Calculations on gaseous TiF3 (10 Pa in 100 Pa of N2) with unimolecular rate theory on ωB97M(2)//PBE0-D3(BJ) (remark: the same calculation in ωB97M-V missed its lab check on main-group rates) yield an upper bound on the total one-step unimolecular decomposition rate constant, as log10(k/s⁻¹), at 100 °C of -71.3, an upper bound on the total one-step unimolecular decomposition rate constant, as log10(k/s⁻¹), at 200 °C of -53.3, an upper bound on the total one-step unimolecular decomposition rate constant, as log10(k/s⁻¹), at 300 °C of -41.8 and an upper bound on the total one-step unimolecular decomposition rate constant, as log10(k/s⁻¹), at 400 °C of -33.7.
With r2SCAN+rVV10, we obtain for tetragonal P42/nmc HfO2 with Sn substituting 25% of the cations (stress-free, one quasi-random Hf24Sn8O64 cell) (remark: the tetragonal cell is distorted, and is tetragonal only on average) a mass per unit volume of 9.606 g/cm3 and an effective polar optical phonon frequency of 199 cm⁻¹.